First-principles data

At the PBE+D3(BJ) level, TiSSe [P3m1] (on the lattice of ZrSSe) shows a calculated smallest direct gap of 0.267 eV. At the PBEsol level, Mo1 Si4 W1 [#3] shows an energy of formation of -0.5 eV per atom. At the r2SCAN level, Ge1 Mn2 O6 Pb1 [#99] (remark: doubtful) shows a density of states within about 0.2 eV of the Fermi level of 0.073 states/eV per atom and a spin polarisation near the Fermi level of 84.38 %. At the revPBE level, As1 Nb1 P3 W1 [#8] shows a density of states within about 0.2 eV of the Fermi level of 0.401 states/eV per atom. According to SevenNet-0 (machine-learned potential), Cs1 Nd1 O6 Ti2 [#123] (remark: without LO-TO splitting) has a top optical phonon of 701 cm⁻¹. According to WC, a 2D form of Mo1 Re1 Se4 has a work function of 4.3 eV. At the GW (G0W0@PBE) level, Ag1 O3 P1 [#160] shows a calculated smallest direct gap of 3.832 eV. At the LDA level, Ag6 Au1 In4 Ni1 [#8] shows a volume of 17 Å³ per atom. At the PBEsol level, Al1 Tc2 [#139] (-2.25% axial strain in the [001] direction) shows a lowest optical phonon at the zone centre (negative if imaginary) of 273.6 cm⁻¹. According to PET-MAD-S 1.6 (machine-learned potential), Ge1 O8 Si2 W1 [#12] has a bulk modulus of 257 GPa. At the HSE06 level, zinc blende AlP [#216] shows a calculated smallest direct gap of 4.192 eV. Experimentally, it has a smallest direct gap of 3.58 eV (zincblende, 300 K). According to PBE, orthorhombic NaOH (-4.5% axial strain in the [010] direction) has a mean transverse strain of 0.362 %. At the PET-OMat-S (machine-learned potential) level, B4 Ir6 La1 Lu1 [#191] (-1.5% axial strain in the [0001] direction) shows an energy relative to the unstrained cell of 1.355 meV/atom and a uniaxial stress, positive in tension of -2.233 GPa. At the RPBE level, MgAlCH [#123] (uniaxially strained by +1.5% along [110], zero transverse strain) shows a density of states within about 0.2 eV of the Fermi level of 0.114 states/eV per atom, an energy relative to the unstrained cell of 1.404 meV/atom and a uniaxial stress, positive in tension of 2.861 GPa. At the PBE level, O6 Pb2 Sn1 Ta1 [#123] (P = 2.5 GPa) shows a volume of 14 Å³ per atom. According to r2SCAN, Ag2 Li1 Mg3 Y3 [#38] has a density of 4.279 g/cm³, a mean distance to the nearest neighbour of 2.920 Å, a lattice constant a of 4.984 Å, a lattice constant b of 12.01 Å, a lattice constant c of 7.291 Å and a mean distance from the Li site to its 8 nearest neighbours of 3.089 Å.